Computed values

| formula | space group | functional | result |
|---|---|---|---|
| Sr4N2ICl | R-3m | r²SCAN+rVV10 | energy above hull 4 meV/atom; cohesive energy 4.06 eV/atom; density 4.56 g/cm³; formation energy with spin-orbit coupling -1.542 eV/atom |
| EuGe(PO4)2 | C2/m | DFT (r2SCAN) | electron density of states mass 0.38 m_e; effective density of conduction states at 300 K 5.8e+18 per cm³; distance to the next conduction band of its spin 1.54 eV; distance to the conduction bottom of the other spin 0.11 eV; hole density of states mass 38 m_e; effective density of valence states at 300 K 6e+21 per cm³ |
| FrTlF2 | C2/m | hybrid DFT (HSE06) | theoretical least direct gap 4.77 eV; theoretical band gap with spin-orbit coupling 4.53 eV; theoretical least direct gap with spin-orbit coupling 4.63 eV |
| CrFe3Ir4 | I4/mmm | DFT (r2SCAN) | net moment 0.15 μB per atom |
| Li2Cr(AsO4)(CO3) | P2_1/m | r²SCAN+U shifted to the HSE06 gap | refractive index at long wavelengths 1.71; electronic permittivity 2.91; refractive index at 589 nm 1.73; birefringence at long wavelengths 0.111; birefringence at 589 nm 0.118; Abbe number 44 |
| Sc2FeAl | P4/mmm | DFT (r2SCAN) | net moment 0.00 μB per atom |
| SrSbTeO6 | P-31c | r²SCAN shifted to the HSE06 gap | refractive index at long wavelengths 2.26; electronic permittivity 5.09; refractive index at 589 nm 1.73; birefringence at long wavelengths 0.637; birefringence at 589 nm 0.456; onset of direct absorption at 1 per μm 1.23 eV |
| Tl3CdMn2F9 | P-3m1 | r²SCAN+U shifted to the HSE06 gap | onset of direct absorption at 1 per μm 4.26 eV; theoretical onset above band gap 0.33 eV; onset of direct absorption at 10 per μm 5.67 eV; direct absorption at 589 nm 0.00 per μm; efficiency of an ideal solar cell 0.5 μm thick by direct absorption 0.0 % |